Computed values

crystal, case, functional, remark, result
amorphous Ga-Zn oxide (Ga:Zn = 5:1), "O atom (bonded to 2 Ga and 1 Zn at 1.80 to 2.11 Å), defect-free, quenched sample 7", LAK on r²SCAN geometries, such values missed their lab check; a learned potential made the glass, electric quadrupole coupling constant C_Q of the O-17 nucleus 4.25 MHz
amorphous indium-zinc oxide (2:1 In:Zn), "O atom (bonded to 2 In and 1 Zn; 3.54 Å from the defect) at interstitial H (charge -1; as a hydroxyl; nearest metals Zn at 2.4 Å, In at 2.8 Å, In at 2.9 Å, In at 3.0 Å and In at 3.1 Å)", HSE06 on r²SCAN geometries, "such values missed their lab check; a learned potential made the glass; metals trap two of the electrons, and in HSE06 such forms are almost never as stable as charge +1", electric quadrupole coupling constant C_Q of the O-17 nucleus -3.51 MHz
a-Ga2O3, "O atom (bonded to 2 Ga; 2.90 Å from the defect) at an O vacancy with one H 2.3 Å away (charge -1; as H on metal; the missing O was bonded to 3 Ga; the metals nearest to the vacant site are Ga at 1.0 Å, Ga at 1.7 Å, Ga at 3.0 Å, Ga at 3.5 Å and Ga at 3.6 Å)", r2SCAN, such values missed their lab check; a learned potential made the glass; metals trap two of the electrons; includes a lasting rearrangement of the glass, electric quadrupole coupling constant C_Q of the O-17 nucleus -4.98 MHz; quadrupolar asymmetry parameter ηQ 0.82
a-InGaZnO4, "O atom (bonded to 4 Zn; 2.85 Å from the defect) at an O vacancy with one H 2.2 Å away (charge -1; as H on metal; the missing O was bonded to 1 Ga and 2 Zn; the metals nearest to the vacant site are Zn at 1.6 Å, Ga at 1.7 Å, Zn at 1.7 Å, Zn at 2.7 Å and Zn at 3.3 Å)", HSE06 on r²SCAN geometries, "such values missed their lab check; a learned potential made the glass; it may ionize in a larger cell; metals trap two of the electrons, and in HSE06 such forms are almost never as stable as charge +1", electric quadrupole coupling constant C_Q of the O-17 nucleus -1.44 MHz
a-InGaZnO (In:Ga:Zn = 3:2:1), "O atom (bonded to 4 In; 2.63 Å from the defect) at an O vacancy (charge 0; the missing O was bonded to 4 In; nearest metals In at 1.7 Å, In at 2.1 Å, In at 2.1 Å, In at 2.3 Å and Ga at 3.3 Å)", r2SCAN, such values missed their lab check; a learned potential made the glass, electric quadrupole coupling constant C_Q of the O-17 nucleus 2.55 MHz; quadrupolar asymmetry parameter ηQ 0.41
amorphous In-Ga-Zn oxide (In:Ga:Zn = 10:1:1), "O atom (bonded to 3 In and 1 Ga; 2.80 Å from the defect) at an O vacancy (charge 0; the missing O was bonded to 3 In and 1 Ga; nearest metals Ga at 1.5 Å, In at 2.2 Å, In at 2.2 Å, In at 2.8 Å and In at 3.6 Å)", r2SCAN, such values missed their lab check; a learned potential made the glass; the structure isn't a minimum in HSE06; includes a lasting rearrangement of the glass, electric quadrupole coupling constant C_Q of the O-17 nucleus 2.31 MHz; quadrupolar asymmetry parameter ηQ 0.68
amorphous indium-zinc oxide (5:1 In:Zn), "O atom (bonded to 4 In; 3.48 Å from the defect) at interstitial H (charge +1; as a hydroxyl; nearest metals In at 2.6 Å, In at 2.7 Å, In at 2.7 Å, In at 2.8 Å and In at 2.8 Å)", HSE06 on r²SCAN geometries, "such values missed their lab check; a learned potential made the glass; the sign means little, as η is near 1", electric quadrupole coupling constant C_Q of the O-17 nucleus -1.94 MHz
amorphous indium-zinc oxide (1:2 In:Zn), "O atom (bonded to 3 In and 1 Zn; 3.70 Å from the defect) at interstitial H (charge +1; as a hydroxyl; nearest metals Zn at 2.4 Å, Zn at 2.5 Å, Zn at 2.6 Å, Zn at 2.7 Å and In at 2.7 Å)", HSE06 on r²SCAN geometries, such values missed their lab check; a learned potential made the glass, electric quadrupole coupling constant C_Q of the O-17 nucleus -0.69 MHz
amorphous In-Zn oxide (In:Zn = 1:5), "O atom (bonded to 4 Zn at 1.86 to 2.06 Å), defect-free, quenched sample 5", LAK on r²SCAN geometries, "such values missed their lab check; a learned potential made the glass; the sign means little, as η is near 1", electric quadrupole coupling constant C_Q of the O-17 nucleus 1.74 MHz
a-In2O3, "O atom (bonded to 4 In; 3.26 Å from the defect) at interstitial H (charge -1; as a hydroxyl; nearest metals In at 2.5 Å, In at 2.7 Å, In at 2.9 Å, In at 2.9 Å and In at 3.1 Å)", HSE06 on r²SCAN geometries, "such values missed their lab check; a learned potential made the glass; the structure isn't a minimum in HSE06; it may ionize in a larger cell; metals trap two of the electrons, and in HSE06 such forms are almost never as stable as charge +1", electric quadrupole coupling constant C_Q of the O-17 nucleus -3.34 MHz
amorphous gallium-zinc oxide (1:1 Ga:Zn), "O atom (bonded to 1 Ga and 3 Zn; 3.23 Å from the defect) at an O vacancy holding one H (charge +1; as H on metal; the missing O was bonded to 1 Ga and 2 Zn; nearest metals Zn at 1.7 Å, Zn at 2.0 Å, Ga at 2.9 Å, Ga at 3.0 Å and Ga at 3.4 Å)", r2SCAN, such values missed their lab check; a learned potential made the glass, electric quadrupole coupling constant C_Q of the O-17 nucleus 2.13 MHz; quadrupolar asymmetry parameter ηQ 0.39
amorphous In-Ga-Zn oxide (In:Ga:Zn = 1:3:2), "O atom (bonded to 2 In and 2 Ga; 3.88 Å from the defect) at an O vacancy with one H 2.5 Å away (charge -1; as H on metal; the missing O was bonded to 2 In, 1 Ga and 1 Zn; the metals nearest to the vacant site are In at 1.8 Å, In at 1.9 Å, Ga at 2.3 Å, Zn at 2.5 Å and Zn at 3.7 Å)", LAK on r²SCAN geometries, "such values missed their lab check; a learned potential made the glass; metals trap two of the electrons, and in HSE06 such forms are almost never as stable as charge +1; the sign means little, as η is near 1", electric quadrupole coupling constant C_Q of the O-17 nucleus -1.90 MHz
amorphous indium-gallium oxide (1:5 In:Ga), "O atom (bonded to 1 In and 2 Ga; to 1 In and 3 Ga without the defect; 2.69 Å from the defect) at an O vacancy holding one H (charge +1; as H on metal; the missing O was bonded to 3 Ga; nearest metals Ga at 2.0 Å, Ga at 2.1 Å, Ga at 2.2 Å, In at 3.5 Å and In at 3.7 Å)", HSE06 on r²SCAN geometries, such values missed their lab check; a learned potential made the glass, electric quadrupole coupling constant C_Q of the O-17 nucleus 5.88 MHz
a-InGaZnO (In:Ga:Zn = 2:1:3), "O atom (bonded to 2 In and 1 Zn at 1.88 to 2.09 Å), defect-free, melt-quenched sample 7", r²SCAN with semicore states, such values missed their lab check; a learned potential made the glass, electric quadrupole coupling constant C_Q of the O-17 nucleus 4.34 MHz
amorphous indium-zinc oxide (1:1 In:Zn), "O atom (bonded to 2 In and 2 Zn; 2.75 Å from the defect) at an O vacancy (charge +2; the missing O was bonded to 2 In and 2 Zn; nearest metals In at 2.2 Å, Zn at 2.3 Å, Zn at 2.5 Å, In at 2.7 Å and Zn at 2.9 Å)", r2SCAN, such values missed their lab check; a learned potential made the glass; includes a lasting rearrangement of the glass, electric quadrupole coupling constant C_Q of the O-17 nucleus 3.38 MHz; quadrupolar asymmetry parameter ηQ 0.50
a-InGaZnO (In:Ga:Zn = 1:4:1), "O atom (bonded to 2 Ga and 1 Zn at 1.86 to 1.97 Å), defect-free, melt-quenched sample 3", r²SCAN with semicore states, "such values missed their lab check; a learned potential made the glass; the sign means little, as η is near 1", electric quadrupole coupling constant C_Q of the O-17 nucleus -4.95 MHz
amorphous Ga-Zn oxide (Ga:Zn = 2:1), "O atom (bonded to 2 Ga and 1 Zn; 2.53 Å from the defect) at an O vacancy (charge +2; the missing O was bonded to 3 Ga; nearest metals Ga at 2.7 Å, Ga at 2.7 Å, Ga at 3.3 Å, Zn at 3.3 Å and Ga at 3.3 Å)", HSE06 on r²SCAN geometries, such values missed their lab check; a learned potential made the glass, electric quadrupole coupling constant C_Q of the O-17 nucleus 4.13 MHz
amorphous indium-gallium oxide (1:1 In:Ga), "O atom (bonded to 3 In and 1 Ga; 2.89 Å from the defect) at an O vacancy with one H 2.1 Å away (charge -1; as H on metal; the missing O was bonded to 2 In and 1 Ga; the metals nearest to the vacant site are Ga at 1.6 Å, In at 2.0 Å, In at 2.2 Å, In at 3.7 Å and Ga at 3.7 Å)", HSE06 on r²SCAN geometries, "such values missed their lab check; a learned potential made the glass; it may ionize in a larger cell; metals trap two of the electrons, and in HSE06 such forms are almost never as stable as charge +1", electric quadrupole coupling constant C_Q of the O-17 nucleus 1.89 MHz
a-InGaZnO (In:Ga:Zn = 1:1:2), "O atom (bonded to 4 Zn at 1.95 to 2.03 Å), defect-free, melt-quenched sample 8", LAK on r²SCAN geometries, such values missed their lab check; a learned potential made the glass, electric quadrupole coupling constant C_Q of the O-17 nucleus -1.87 MHz
amorphous In-Ga oxide (In:Ga = 1:2), "O atom (bonded to 3 Ga; 3.24 Å from the defect) at an O vacancy with one H 2.3 Å away (charge -1; as H on metal; the missing O was bonded to 1 In and 3 Ga; the metals nearest to the vacant site are Ga at 1.6 Å, Ga at 1.7 Å, Ga at 2.3 Å, In at 2.7 Å and Ga at 3.3 Å)", r2SCAN, "such values missed their lab check; a learned potential made the glass; metals trap two of the electrons, and in HSE06 such forms are almost never as stable as charge +1", electric quadrupole coupling constant C_Q of the O-17 nucleus 6.91 MHz; quadrupolar asymmetry parameter ηQ 0.28
a-InGaZnO (In:Ga:Zn = 4:1:1), "O atom (of a hydroxyl; neighbours In at 2.09 Å (which has 5 O), In at 2.28 Å (6 O), In at 2.41 Å (6 O); H at 0.972 Å; 0.97 Å from the defect) at interstitial H (charge +1; as a hydroxyl; nearest metals In at 2.5 Å, In at 2.5 Å, In at 2.8 Å, In at 3.0 Å and In at 3.3 Å)", HSE06 on r²SCAN geometries, such values missed their lab check; a learned potential made the glass, electric quadrupole coupling constant C_Q of the O-17 nucleus -5.41 MHz; quadrupolar asymmetry parameter ηQ 0.51
amorphous indium-gallium oxide (2:1 In:Ga), "O atom (bonded to 2 In and 1 Ga at 1.85 to 2.14 Å) (the higher in coupling of 2 such), defect-free, melt-quenched sample 4", LAK on r²SCAN geometries, such values missed their lab check; a learned potential made the glass, electric quadrupole coupling constant C_Q of the O-17 nucleus 4.45 MHz
amorphous In-Ga-Zn oxide (In:Ga:Zn = 1:1:4), "O atom (bonded to 4 Zn; 2.57 Å from the defect) at an O vacancy holding one H (charge -1; as H on metal; the missing O was bonded to 1 Ga and 2 Zn; nearest metals Zn at 1.4 Å, Ga at 1.8 Å, Zn at 2.0 Å, Zn at 3.4 Å and In at 3.6 Å)", r2SCAN, "such values missed their lab check; a learned potential made the glass; it may ionize in a larger cell; metals trap two of the electrons, and in HSE06 such forms are almost never as stable as charge +1", electric quadrupole coupling constant C_Q of the O-17 nucleus -1.26 MHz; quadrupolar asymmetry parameter ηQ 0.56
amorphous gallium-zinc oxide (1:2 Ga:Zn), "O atom (neighbours Ga at 1.86 Å (which has 4 O), Ga at 1.91 Å (3 O), Zn at 1.99 Å (4 O); 2.02 Å from the defect) at an O vacancy (charge 0; the missing O was bonded to 1 Ga and 3 Zn; nearest metals Ga at 1.4 Å, Zn at 2.0 Å, Zn at 2.4 Å, Zn at 2.5 Å and Ga at 3.4 Å)", HSE06 on r²SCAN geometries, such values missed their lab check; a learned potential made the glass; includes a lasting rearrangement of the glass, electric quadrupole coupling constant C_Q of the O-17 nucleus 3.24 MHz; quadrupolar asymmetry parameter ηQ 0.40
a-InGaZnO (In:Ga:Zn = 3:1:1), "O atom (bonded to 2 In and 1 Zn; 3.66 Å from the defect) at an O vacancy with one H 3.9 Å away (charge +1; as H on metal; the missing O was bonded to 1 In and 3 Zn; the metals nearest to the vacant site are Zn at 2.0 Å, Zn at 2.1 Å, Zn at 2.4 Å, In at 2.5 Å and In at 3.0 Å)", r2SCAN, such values missed their lab check; a learned potential made the glass, electric quadrupole coupling constant C_Q of the O-17 nucleus 4.71 MHz; quadrupolar asymmetry parameter ηQ 0.83
amorphous Ga-Zn oxide (Ga:Zn = 1:5), "O atom (bonded to 4 Zn at 1.94 to 2.02 Å), defect-free, quenched sample 3", LAK on r²SCAN geometries, such values missed their lab check; a learned potential made the glass, electric quadrupole coupling constant C_Q of the O-17 nucleus -1.24 MHz
amorphous In-Ga oxide (In:Ga = 3:1), "O atom (bonded to 3 In and 1 Ga; 3.12 Å from the defect) at an O vacancy with one H 2.6 Å away (charge -1; as H on metal; the missing O was bonded to 3 In; the metals nearest to the vacant site are In at 1.6 Å, In at 2.2 Å, In at 2.5 Å, In at 2.8 Å and Ga at 3.0 Å)", HSE06 on r²SCAN geometries, "such values missed their lab check; a learned potential made the glass; it may ionize in a larger cell; metals trap two of the electrons, and in HSE06 such forms are almost never as stable as charge +1", electric quadrupole coupling constant C_Q of the O-17 nucleus 2.99 MHz